Computed values

Compound & Space group & System & Theory & Remark & Result \\
\hline
TiVN(11-20) & P3m1 & 7.2 Å film & PBEsol & - & DOS within ~0.2 eV of E$_F$ 0.708 states/eV per atom; DOS spin polarization near E$_F$ 9.11 %; largest local magnetic moment (spin contribution) 0.559 μ_B \\
Zr2CoGa & P21/m & (010) surface, 3.7 Å film & PBEsol & - & DOS within ~0.2 eV of E$_F$ 1.029 states/eV per atom \\
yttrium manganese boride YMn2B2 & I4/mmm, tetragonal & (100) surface plane, 6.9 Å thick film & r2SCAN & - & DOS within ~0.2 eV of E$_F$ 0.644 states/eV per atom; DOS spin polarization near E$_F$ -37.50 %; largest local magnetic moment (spin contribution) 3.373 μ_B \\
Sc$_4$Rh$_2$AuCu & R-3m & - & r2SCAN & - & DOS within ~0.2 eV of E$_F$ 0.555 states/eV per atom \\
Ca$_4$In$_2$O(001) & I4$_1$/amd & 13.7 Å film & PBEsol & - & DOS within ~0.2 eV of E$_F$ 0.749 states/eV per atom \\
CaPb(110) & P4/mmm & 12.6 Å film & PBEsol & doubtful & DOS within ~0.2 eV of E$_F$ 0.623 states/eV per atom \\
WMo2AlN4 & P3m1 & (11-20) surface, 7.4 Å film & rev-vdW-DF2 & doubtful: a missing or small moment may come from starting with too little spin, or none & DOS within ~0.2 eV of E$_F$ 0.314 states/eV per atom \\
BaAuIn3 & I4mm & (100) surface, 4.7 Å film & r2SCAN+D3(BJ) & - & DOS within ~0.2 eV of E$_F$ 0.763 states/eV per atom \\
TiPdIn & - & (10-10) slab, about 8 Å thick & TM & doubtful: the average over energy may be far from the value at the Fermi level itself, and can even change the other way & DOS within ~0.2 eV of E$_F$ 1.188 states/eV per atom \\
Ag$_8$Al(001) & I4/mmm & 4.1 Å film & r2SCAN+SOC & doubtful: the k-mesh, or the interpolation on it, may be too coarse & DOS within ~0.2 eV of E$_F$ 0.254 states/eV per atom \\
Ag$_2$Te$_3$ & Immm & - & r2SCAN+SOC & - & DOS within ~0.2 eV of E$_F$ 0.270 states/eV per atom \\
La$_5$YAs$_6$(010) & C2/m & 6.4 Å film & LDA & - & DOS within ~0.2 eV of E$_F$ 0.546 states/eV per atom \\
LaYGa$_2$ & P4/mmm & - & optPBE-vdW & - & DOS within ~0.2 eV of E$_F$ 0.569 states/eV per atom; mean Fermi velocity ⟨v$_F$⟩ 3.995 10⁵ m/s \\
Ta$_2$Sn(101) & I4/mmm & 9.8 Å film & TM & - & DOS within ~0.2 eV of E$_F$ 0.943 states/eV per atom \\
Y$_2$Pt$_2$In$_3$(001) & C2/m & 20.3 Å film & HISS & - & DOS within ~0.2 eV of E$_F$ 0.497 states/eV per atom \\
Sc$_3$Pd$_2$Al$_3$Si(10-10) & P-62m & 6.1 Å film & PBEsol & doubtful & DOS within ~0.2 eV of E$_F$ 0.800 states/eV per atom \\